Relaxed structures from a DFT study of an O vacancy near the interface of orthorhombic HfO2(100) on amorphous SiO2

They can include metastable forms and reference structures, such as a clean host or a free molecule. Learned potentials proposed many of the starting structures, and made any amorphous part.

A reaction's end (H2Hf50O173Si37), relaxed in r2SCAN:
262
Lattice="11.2608 0 0 0.0512 11.2991 0 0 0 25.829" pbc="T T T"
O 9.634 7.974 0.021
O 11.154 10.219 0.038
O 6.701 1.072 0.143
O 2.862 6.01 0.165
O 4.926 7.635 0.22
O 9.264 1.907 0.32
O 0.332 6.76 0.334
O 7.227 8.835 0.274
O 4.837 4.125 0.438
O 2.44 10.911 0.395
Hf 2.399 1.832 0.955
Hf 9.07 4.113 0.965
Hf 1.081 4.954 0.969
Hf 3.539 9.289 1.095
Hf 11.247 8.573 1.194
Hf 4.609 5.868 1.287
Hf 6.802 10.683 1.256
Hf 10.42 0.604 1.443
Hf 5.87 2.78 1.367
Hf 8.188 7.373 1.411
O 4.221 1.572 1.787
O 8.752 10.689 1.752
O 10.864 3.676 1.85
O 6.548 6.163 1.875
O 1.849 8.406 1.897
O 7.672 3.305 2.431
O 2.017 3.378 2.444
O 5.322 10.034 2.404
O 0.949 1.075 2.456
O 8.859 5.576 2.575
O 4.151 7.863 2.648
O 9.892 7.888 2.56
O 6.464 0.998 2.724
O 3.218 5.548 2.666
O 10.995 10.179 2.68
O 0.724 6.09 2.953
O 7.481 8.603 3.008
O 3.02 10.648 3.026
O 9.766 1.601 3.125
O 5.291 3.957 3.053
Hf 4.598 0.491 3.608
Hf 0.265 2.823 3.617
Hf 7.031 5.077 3.645
Hf 2.419 7.28 3.615
Hf 9.24 9.644 3.718
Hf 7.917 1.792 4.021
Hf 3.418 4.035 4.018
Hf 10.266 6.267 4.016
Hf 5.632 8.537 3.968
Hf 1.264 10.818 3.981
O 3.474 1.933 4.459
O 10.296 4.202 4.516
O 5.788 6.469 4.478
O 1.248 8.725 4.504
O 8.061 11.033 4.532
O 0.505 1.265 5.023
O 9.532 8.059 5.049
O 5.038 10.295 5.027
O 7.264 3.538 5.061
O 2.733 5.785 5.12
O 1.667 3.515 5.217
O 8.427 5.79 5.187
O 6.143 1.272 5.304
O 3.923 8.026 5.251
O 10.675 10.317 5.256
O 4.641 4.218 5.734
O 0.164 6.486 5.736
O 6.913 8.769 5.687
O 2.447 11.01 5.727
O 9.12 1.996 5.759
Hf 2.293 1.766 6.271
Hf 9.069 4.055 6.274
Hf 4.548 6.297 6.269
Hf 0.091 8.581 6.267
Hf 6.813 10.831 6.277
Hf 10.32 0.606 6.602
Hf 8.096 7.386 6.575
Hf 3.631 9.609 6.622
Hf 5.828 2.839 6.659
Hf 1.356 5.095 6.652
O 6.397 6.179 7.093
O 1.921 8.472 7.143
O 4.111 1.691 7.179
O 10.895 3.935 7.153
O 8.633 10.746 7.162
O 0.831 1.099 7.588
O 9.874 7.913 7.622
O 7.611 3.404 7.71
O 3.153 5.598 7.697
O 5.404 10.154 7.664
O 8.768 5.644 7.785
O 10.999 10.148 7.816
O 6.499 1.119 7.947
O 1.962 3.341 7.903
O 4.269 7.9 7.862
O 7.499 8.452 8.334
O 9.728 1.726 8.399
O 5.241 3.899 8.424
O 0.794 6.209 8.359
O 3.068 10.73 8.368
Hf 0.164 2.851 8.928
Hf 6.933 5.193 8.854
Hf 2.535 7.352 8.919
Hf 9.182 9.68 8.866
Hf 4.72 0.59 8.955
Hf 10.191 6.388 9.142
Hf 1.223 10.77 9.143
Hf 7.897 1.907 9.324
Hf 3.392 3.988 9.292
Hf 5.668 8.597 9.308
O 5.635 6.456 9.691
O 1.263 8.722 9.667
O 10.283 4.335 9.783
O 3.451 1.886 9.898
O 8.3 11.237 9.941
O 0.574 1.192 10.096
O 9.614 8.126 10.197
O 2.742 5.765 10.293
O 8.385 5.969 10.331
O 10.676 10.315 10.343
O 5.085 10.358 10.262
O 7.246 3.716 10.405
O 6.162 1.388 10.599
O 1.568 3.507 10.625
O 3.92 8.058 10.581
O 7.085 9.01 10.85
O 4.511 4.099 11.024
O 11.28 6.542 10.998
O 9.126 2.248 11.088
O 2.302 10.832 11.127
Hf 9.03 4.311 11.448
Hf 0.159 8.642 11.432
Hf 2.146 1.563 11.472
Hf 9.947 0.442 11.613
Hf 4.513 6.165 11.553
Hf 6.725 10.9 11.628
Hf 8.278 7.601 11.779
Hf 1.23 5.262 11.865
Hf 6.001 3.177 12.04
O 6.463 6.584 12.056
Hf 3.417 9.415 12.236
O 1.839 8.231 12.304
O 10.775 4.025 12.501
O 0.259 1.518 12.577
O 8.399 11.21 12.581
O 2.982 5.779 12.916
O 8.839 5.891 12.912
O 9.902 8.222 12.876
O 10.95 10.366 12.902
O 3.418 1.287 12.987
H 5.326 4.75 12.953
O 5.139 10.575 13.009
O 7.598 3.866 13.181
O 4.637 7.756 13.194
O 5.962 1.603 13.258
Si 0.181 2.881 13.408
O 1.762 3.366 13.371
O 7.3 8.476 13.436
Si 6.17 7.367 13.514
O 0.719 5.98 13.726
Si 4.713 0.694 13.762
H 4.193 3.516 14.013
Si 10.331 9.338 14.002
Si 7.906 5.235 14.082
O 2.777 9.914 14.102
Si 2.175 6.19 14.348
Si 2.869 3.552 14.616
O 6.631 6.166 14.553
O 10.835 2.673 14.844
O 0.353 8.809 14.81
Si 1.936 9.013 15.125
O 9.2 9.66 15.117
O 2.55 7.509 15.167
O 2.582 4.956 15.339
O 4.621 0.75 15.4
O 8.77 5.009 15.421
O 2.619 2.341 15.654
O 0.306 0.328 15.957
Si 10.905 1.773 16.186
Si 3.959 1.839 16.421
O 9.495 7.397 16.403
O 4.87 3.205 16.547
O 9.366 1.547 16.618
Si 9.204 8.984 16.606
O 1.868 9.625 16.646
Si 9.389 5.816 16.69
O 10.775 5.081 17.092
Si 0.593 10.498 17.121
O 7.356 3.114 17.23
O 0.428 2.642 17.3
O 7.776 9.181 17.409
O 10.462 9.671 17.388
Si 5.914 3.639 17.71
Si 8.543 2.217 17.832
O 3.633 1.364 17.936
O 8.525 5.605 18.02
Si 10.969 3.834 18.121
O 5.99 5.214 18.107
O 0.891 0.007 18.484
O 7.895 1.033 18.707
O 9.578 3.164 18.661
Si 7.047 8.937 18.87
O 5.489 2.817 19.033
Si 7.257 5.836 18.952
O 5.43 9.086 19.161
O 7.267 7.402 19.276
Si 4.231 1.867 19.373
O 0.609 4.294 19.357
O 1.221 6.893 19.672
O 9.973 0.026 19.925
Si 8.388 0.126 19.947
O 7.771 9.96 19.891
Si 0.31 10.955 19.93
O 0.492 9.371 20.076
O 4.771 0.587 20.169
O 3.253 2.657 20.415
O 7.41 5.061 20.358
Si 1.114 5.426 20.361
O 3.04 8.727 20.375
Si 1.503 8.232 20.551
Si 4.65 8.791 20.578
O 2.587 5.103 20.909
O 0.947 0.469 21.128
O 5.035 4.383 21.193
O 7.989 0.879 21.293
O 5.156 7.435 21.313
Si 3.529 3.921 21.43
Si 4.688 0.185 21.739
Si 6.549 4.626 21.652
O 0.143 5.516 21.658
O 5.026 9.908 21.697
O 1.052 7.932 22.084
O 7.186 3.265 22.22
O 3.244 0.457 22.344
Si 7.229 1.675 22.434
Si 1.671 0.678 22.542
O 5.75 1.046 22.601
O 6.487 5.78 22.793
Si 0.432 6.615 22.819
Si 5.442 7.023 22.859
O 3.354 3.697 23.032
O 1.377 2.152 23.145
O 4.067 6.683 23.626
O 10.336 6.765 23.676
O 6.153 8.218 23.721
O 1.229 10.89 23.651
O 8.107 1.447 23.777
O 1.596 6.2 23.845
Si 2.5 2.853 24.126
Si 2.805 6.947 24.644
O 3.304 1.733 24.948
O 2.635 8.475 25.148
Si 5.856 8.672 25.226
Si 1.14 11.063 25.239
Si 7.9 1.929 25.275
Si 10.134 6.426 25.262
O 1.866 3.572 25.493
O 10.629 4.777 25.515
O 7.399 3.424 25.636
O 5.185 10.097 25.616
O 0.579 1.23 25.763
O 8.587 5.88 25.805

A reaction's end (H2Hf50O173Si37), relaxed in r2SCAN:
262
Lattice="11.2608 0 0 0.0512 11.2991 0 0 0 25.829" pbc="T T T"
O 9.637 7.967 0.018
O 11.157 10.213 0.035
O 6.704 1.065 0.141
O 2.865 6.003 0.162
O 4.93 7.628 0.217
O 9.267 1.901 0.318
O 0.336 6.753 0.331
O 7.23 8.828 0.271
O 4.84 4.118 0.435
O 2.443 10.904 0.391
Hf 2.402 1.825 0.953
Hf 9.073 4.106 0.963
Hf 1.085 4.947 0.967
Hf 3.542 9.282 1.092
Hf 11.25 8.566 1.19
Hf 4.612 5.861 1.284
Hf 6.804 10.676 1.254
Hf 10.423 0.597 1.44
Hf 5.872 2.774 1.365
Hf 8.191 7.366 1.409
O 8.755 10.682 1.749
O 4.223 1.565 1.784
O 10.867 3.67 1.848
O 6.551 6.156 1.873
O 1.852 8.399 1.894
O 7.675 3.298 2.429
O 2.019 3.371 2.442
O 5.324 10.026 2.402
O 0.952 1.067 2.454
O 8.862 5.569 2.572
O 4.154 7.856 2.645
O 9.895 7.88 2.557
O 6.467 0.991 2.722
O 3.22 5.54 2.663
O 10.998 10.171 2.677
O 0.727 6.083 2.95
O 7.483 8.596 3.005
O 3.023 10.641 3.023
O 9.769 1.593 3.123
O 5.294 3.95 3.05
Hf 4.601 0.484 3.605
Hf 0.268 2.816 3.615
Hf 7.034 5.07 3.643
Hf 2.422 7.273 3.612
Hf 9.243 9.636 3.715
Hf 7.92 1.784 4.019
Hf 3.421 4.027 4.015
Hf 10.269 6.259 4.013
Hf 5.635 8.53 3.965
Hf 1.267 10.81 3.978
O 3.476 1.926 4.456
O 10.299 4.195 4.513
O 5.79 6.462 4.475
O 1.25 8.718 4.501
O 8.064 11.026 4.529
O 0.508 1.257 5.021
O 9.535 8.052 5.046
O 5.041 10.288 5.024
O 7.266 3.531 5.058
O 2.736 5.778 5.117
O 1.67 3.508 5.214
O 8.429 5.782 5.184
O 3.925 8.019 5.248
O 6.146 1.264 5.301
O 10.678 10.31 5.254
O 4.644 4.21 5.731
O 0.166 6.479 5.734
O 6.916 8.761 5.684
O 2.45 11.003 5.724
O 9.123 1.989 5.756
Hf 2.296 1.759 6.268
Hf 9.071 4.048 6.271
Hf 4.55 6.289 6.266
Hf 0.094 8.573 6.264
Hf 6.816 10.823 6.274
Hf 10.322 0.598 6.599
Hf 1.358 5.087 6.649
Hf 8.098 7.378 6.572
Hf 3.634 9.601 6.619
Hf 5.83 2.831 6.657
O 6.4 6.172 7.09
O 1.923 8.464 7.14
O 4.114 1.683 7.177
O 10.897 3.928 7.15
O 8.635 10.739 7.16
O 0.833 1.092 7.586
O 9.877 7.905 7.618
O 7.613 3.396 7.708
O 3.155 5.591 7.694
O 5.406 10.146 7.661
O 8.77 5.637 7.782
O 11.002 10.141 7.813
O 6.502 1.111 7.945
O 1.964 3.334 7.9
O 4.272 7.893 7.858
O 7.502 8.444 8.33
O 9.731 1.719 8.396
O 5.243 3.891 8.422
O 0.797 6.201 8.356
O 3.071 10.722 8.365
Hf 0.167 2.844 8.925
Hf 6.935 5.185 8.85
Hf 2.538 7.344 8.917
Hf 9.185 9.672 8.863
Hf 4.722 0.582 8.953
Hf 10.194 6.38 9.139
Hf 1.225 10.763 9.14
Hf 7.899 1.9 9.322
Hf 3.394 3.98 9.289
Hf 5.67 8.589 9.304
O 5.637 6.449 9.688
O 1.266 8.714 9.664
O 10.286 4.328 9.78
O 3.454 1.879 9.896
O 8.304 11.231 9.938
O 0.576 1.185 10.093
O 9.617 8.118 10.194
O 2.744 5.758 10.291
O 8.387 5.962 10.328
O 10.679 10.307 10.34
O 5.088 10.35 10.259
O 7.248 3.708 10.402
O 6.165 1.381 10.599
O 1.571 3.5 10.623
O 3.922 8.052 10.577
O 7.09 9.004 10.844
O 4.513 4.091 11.022
O 11.283 6.535 10.995
O 9.128 2.242 11.085
O 2.305 10.825 11.124
Hf 9.032 4.304 11.445
Hf 0.163 8.634 11.429
Hf 2.148 1.556 11.47
Hf 9.95 0.436 11.61
Hf 4.515 6.157 11.55
Hf 6.728 10.891 11.625
Hf 8.282 7.595 11.775
Hf 1.233 5.254 11.863
Hf 6.003 3.169 12.037
O 6.465 6.58 12.051
Hf 3.42 9.408 12.233
O 1.842 8.224 12.302
O 10.777 4.018 12.499
O 0.262 1.512 12.573
O 8.401 11.205 12.579
H 5.33 4.746 12.948
O 2.984 5.771 12.914
O 8.841 5.885 12.908
O 9.905 8.216 12.873
O 10.952 10.36 12.898
O 3.419 1.282 12.985
O 5.142 10.571 13.005
O 7.599 3.86 13.178
O 4.639 7.751 13.191
O 5.962 1.601 13.26
Si 0.182 2.874 13.406
O 1.762 3.36 13.371
O 7.302 8.473 13.43
Si 6.173 7.363 13.51
O 0.721 5.975 13.723
Si 4.714 0.688 13.761
H 4.194 3.513 14.01
Si 10.334 9.332 13.999
Si 7.908 5.229 14.078
O 2.779 9.908 14.098
Si 2.178 6.184 14.346
O 6.633 6.162 14.549
Si 2.871 3.547 14.614
O 10.831 2.663 14.839
O 0.356 8.804 14.807
Si 1.938 9.007 15.122
O 9.203 9.655 15.114
O 2.552 7.503 15.165
O 2.583 4.951 15.338
O 4.622 0.742 15.399
O 8.771 5.003 15.418
O 2.623 2.335 15.653
O 0.308 0.322 15.955
Si 10.906 1.766 16.183
Si 3.962 1.832 16.42
O 9.497 7.391 16.398
O 4.874 3.197 16.544
O 9.369 1.539 16.621
Si 9.206 8.979 16.603
O 1.871 9.619 16.643
Si 9.391 5.811 16.686
O 10.777 5.077 17.088
Si 0.596 10.492 17.118
O 7.361 3.109 17.231
O 0.431 2.638 17.294
O 7.779 9.176 17.405
O 10.465 9.664 17.385
Si 5.917 3.633 17.708
Si 8.547 2.213 17.834
O 3.637 1.358 17.934
O 8.527 5.601 18.016
Si 10.974 3.83 18.117
O 5.992 5.208 18.104
O 0.894 0.001 18.481
O 7.897 1.031 18.711
O 9.583 3.16 18.661
Si 7.259 5.831 18.949
Si 7.05 8.932 18.867
O 5.492 2.812 19.031
O 5.434 9.082 19.16
O 7.268 7.396 19.273
Si 4.235 1.862 19.372
O 0.616 4.291 19.35
O 1.228 6.889 19.67
O 9.977 0.023 19.922
Si 8.392 0.119 19.947
O 7.777 9.953 19.888
Si 0.314 10.951 19.927
O 0.496 9.367 20.076
O 4.775 0.583 20.169
O 3.256 2.651 20.414
O 7.413 5.056 20.354
Si 1.119 5.422 20.357
O 3.044 8.725 20.376
Si 1.508 8.228 20.55
Si 4.654 8.787 20.577
O 2.591 5.098 20.908
O 0.951 0.466 21.125
O 5.039 4.377 21.191
O 7.993 0.866 21.297
O 5.16 7.429 21.311
Si 3.533 3.916 21.429
Si 6.553 4.62 21.649
Si 4.692 0.18 21.739
O 0.146 5.512 21.653
O 5.032 9.903 21.697
O 1.055 7.927 22.082
O 7.191 3.257 22.214
O 3.247 0.45 22.343
Si 7.233 1.669 22.433
Si 1.674 0.672 22.54
O 5.753 1.042 22.602
O 6.492 5.774 22.79
Si 0.435 6.609 22.816
Si 5.446 7.016 22.856
O 3.358 3.691 23.03
O 1.381 2.147 23.142
O 4.071 6.676 23.623
O 1.231 10.884 23.648
O 10.34 6.757 23.673
O 6.157 8.211 23.719
O 8.111 1.442 23.776
O 1.599 6.192 23.841
Si 2.505 2.848 24.125
Si 2.809 6.94 24.64
O 3.308 1.727 24.946
O 2.639 8.468 25.144
Si 5.859 8.665 25.224
Si 1.142 11.056 25.236
Si 7.903 1.923 25.274
Si 10.137 6.419 25.259
O 1.87 3.565 25.492
O 10.632 4.769 25.512
O 7.402 3.418 25.634
O 5.188 10.09 25.613
O 0.582 1.224 25.761
O 8.591 5.873 25.802

A reaction's end (H2Hf50O173Si37), relaxed in HSE06:
262
Lattice="11.2608 0 0 0.0512 11.2991 0 0 0 25.829" pbc="T T T"
O 9.642 7.963 0.028
O 11.166 10.208 0.048
O 6.717 1.066 0.155
O 2.87 6.001 0.159
O 4.938 7.631 0.224
O 9.273 1.906 0.315
O 0.34 6.757 0.333
O 7.236 8.832 0.271
O 4.859 4.13 0.44
O 2.446 10.908 0.395
Hf 2.397 1.822 0.957
Hf 9.077 4.109 0.968
Hf 1.088 4.953 0.975
Hf 3.546 9.285 1.099
Hf 11.252 8.561 1.202
Hf 4.614 5.865 1.29
Hf 6.807 10.672 1.264
Hf 10.421 0.594 1.442
Hf 5.877 2.779 1.369
Hf 8.19 7.367 1.412
O 4.221 1.584 1.793
O 8.757 10.692 1.759
O 10.868 3.692 1.861
O 6.55 6.169 1.887
O 1.855 8.414 1.905
O 7.671 3.307 2.435
O 2.014 3.373 2.446
O 5.319 10.036 2.409
O 0.943 1.074 2.457
O 8.855 5.578 2.579
O 4.153 7.86 2.649
O 9.887 7.888 2.563
O 6.463 0.997 2.726
O 3.21 5.546 2.659
O 10.994 10.175 2.682
O 5.293 3.971 3.047
O 0.724 6.107 2.951
O 7.48 8.621 2.995
O 3.021 10.661 3.025
O 9.77 1.606 3.118
Hf 4.597 0.49 3.606
Hf 0.262 2.818 3.617
Hf 7.032 5.075 3.647
Hf 2.42 7.277 3.614
Hf 9.241 9.64 3.719
Hf 7.921 1.789 4.023
Hf 3.42 4.033 4.015
Hf 10.266 6.263 4.018
Hf 5.635 8.536 3.969
Hf 1.265 10.814 3.982
O 3.486 1.94 4.466
O 10.307 4.208 4.523
O 5.799 6.477 4.485
O 1.261 8.731 4.511
O 8.074 11.039 4.537
O 0.515 1.261 5.023
O 5.047 10.295 5.025
O 7.274 3.536 5.061
O 2.743 5.783 5.117
O 9.54 8.056 5.051
O 1.674 3.514 5.216
O 8.435 5.788 5.19
O 6.158 1.271 5.308
O 3.934 8.025 5.253
O 10.683 10.314 5.256
O 4.652 4.224 5.726
O 0.175 6.493 5.729
O 6.929 8.776 5.676
O 2.459 11.017 5.72
O 9.134 2.002 5.75
Hf 2.296 1.764 6.268
Hf 9.072 4.053 6.274
Hf 4.552 6.293 6.267
Hf 0.095 8.578 6.266
Hf 6.819 10.828 6.274
Hf 10.321 0.604 6.601
Hf 1.358 5.094 6.649
Hf 8.098 7.385 6.576
Hf 3.633 9.609 6.62
Hf 5.829 2.839 6.659
O 6.401 6.191 7.097
O 1.924 8.484 7.148
O 4.114 1.704 7.182
O 10.898 3.948 7.158
O 8.636 10.757 7.169
O 0.829 1.105 7.585
O 9.875 7.916 7.623
O 7.611 3.408 7.708
O 3.151 5.604 7.694
O 5.402 10.159 7.655
O 8.766 5.649 7.786
O 11 10.152 7.814
O 6.496 1.126 7.949
O 1.962 3.348 7.902
O 4.267 7.907 7.862
O 0.798 6.22 8.349
O 7.504 8.466 8.323
O 9.733 1.737 8.389
O 5.245 3.913 8.414
O 3.071 10.742 8.359
Hf 4.718 0.59 8.948
Hf 0.166 2.851 8.923
Hf 6.934 5.193 8.851
Hf 2.534 7.354 8.916
Hf 9.188 9.677 8.864
Hf 10.196 6.384 9.143
Hf 1.226 10.767 9.142
Hf 7.901 1.906 9.323
Hf 3.397 3.987 9.291
Hf 5.673 8.597 9.302
O 5.647 6.469 9.691
O 1.269 8.727 9.669
O 10.297 4.341 9.787
O 3.465 1.894 9.902
O 8.319 11.243 9.946
O 0.584 1.193 10.089
O 9.62 8.124 10.196
O 5.107 10.362 10.248
O 2.749 5.768 10.291
O 8.396 5.967 10.331
O 10.684 10.314 10.343
O 7.26 3.717 10.398
O 6.178 1.392 10.603
O 1.583 3.507 10.626
O 3.928 8.064 10.579
O 7.098 9.014 10.838
O 4.53 4.117 11.01
O 0.033 6.545 10.989
O 9.136 2.253 11.077
O 2.315 10.837 11.12
Hf 9.037 4.311 11.447
Hf 0.158 8.64 11.43
Hf 2.148 1.562 11.466
Hf 4.513 6.175 11.547
Hf 9.942 0.444 11.609
Hf 6.729 10.899 11.62
Hf 8.277 7.6 11.774
Hf 1.236 5.26 11.865
Hf 6.006 3.183 12.031
O 6.464 6.585 12.054
Hf 3.414 9.415 12.243
O 1.839 8.24 12.3
O 10.781 4.025 12.502
O 0.263 1.524 12.566
O 8.392 11.231 12.578
O 2.986 5.779 12.916
O 8.839 5.894 12.908
O 9.9 8.225 12.87
O 10.932 10.368 12.901
O 3.408 1.299 12.99
H 5.325 4.749 12.957
O 5.134 10.599 12.997
O 7.601 3.875 13.169
O 4.641 7.759 13.185
O 5.944 1.631 13.265
Si 0.181 2.878 13.408
O 1.754 3.374 13.387
O 7.295 8.48 13.423
Si 6.172 7.369 13.506
O 0.727 5.986 13.716
Si 4.705 0.712 13.759
H 4.188 3.527 14.026
Si 10.324 9.337 14
Si 7.901 5.242 14.074
O 2.776 9.912 14.106
Si 2.178 6.195 14.343
O 6.628 6.172 14.544
Si 2.865 3.564 14.626
O 10.819 2.654 14.832
O 0.349 8.818 14.804
Si 1.929 9.016 15.124
O 9.193 9.646 15.117
O 2.544 7.514 15.163
O 2.577 4.969 15.342
O 4.612 0.758 15.396
O 8.755 5.021 15.419
O 2.616 2.355 15.665
O 0.289 0.329 15.968
Si 10.887 1.773 16.184
Si 3.955 1.843 16.42
O 9.485 7.394 16.417
O 4.868 3.204 16.548
O 9.35 1.552 16.615
Si 9.196 8.979 16.608
O 1.854 9.628 16.643
Si 9.372 5.816 16.694
O 10.755 5.081 17.096
Si 0.579 10.497 17.123
O 7.344 3.102 17.245
O 0.407 2.648 17.291
O 7.771 9.18 17.411
O 10.453 9.667 17.385
Si 5.904 3.635 17.715
Si 8.536 2.211 17.837
O 3.632 1.363 17.931
O 8.508 5.599 18.02
Si 10.952 3.834 18.121
O 5.98 5.209 18.108
O 0.872 0.004 18.488
O 7.908 1.023 18.718
O 9.567 3.16 18.662
Si 7.041 8.933 18.87
O 5.473 2.819 19.034
Si 7.243 5.833 18.953
O 5.426 9.08 19.164
O 7.257 7.398 19.268
Si 4.22 1.866 19.37
O 0.587 4.289 19.359
O 1.211 6.878 19.67
O 7.764 9.954 19.892
Si 0.307 10.939 19.935
O 9.971 -0.001 19.951
Si 8.389 0.113 19.958
O 0.501 9.358 20.059
O 4.754 0.588 20.168
O 3.244 2.653 20.41
O 7.388 5.063 20.359
Si 1.105 5.416 20.361
O 3.039 8.696 20.368
Si 1.5 8.215 20.542
Si 4.643 8.783 20.577
O 2.58 5.09 20.895
O 0.945 0.443 21.137
O 5.023 4.37 21.217
O 7.991 0.87 21.301
O 5.16 7.439 21.322
Si 3.514 3.911 21.43
Si 4.676 0.185 21.735
Si 6.538 4.621 21.657
O 0.147 5.51 21.666
O 5 9.907 21.691
O 1.035 7.93 22.071
O 7.18 3.257 22.213
O 3.239 0.466 22.348
Si 7.225 1.67 22.432
Si 1.665 0.663 22.549
O 5.749 1.036 22.59
O 6.485 5.777 22.793
Si 0.432 6.616 22.819
Si 5.447 7.024 22.863
O 3.315 3.685 23.025
O 1.355 2.131 23.155
O 4.077 6.688 23.633
O 10.341 6.756 23.681
O 6.158 8.217 23.725
O 1.236 10.873 23.659
O 8.096 1.447 23.779
O 1.604 6.222 23.84
Si 2.478 2.841 24.128
Si 2.816 6.948 24.648
O 3.291 1.732 24.948
O 2.652 8.47 25.16
Si 5.864 8.667 25.23
Si 1.146 11.052 25.244
Si 7.906 1.924 25.279
Si 10.142 6.42 25.267
O 1.856 3.56 25.499
O 10.634 4.778 25.525
O 7.408 3.415 25.644
O 5.197 10.089 25.627
O 0.581 1.215 25.767
O 8.598 5.876 25.813
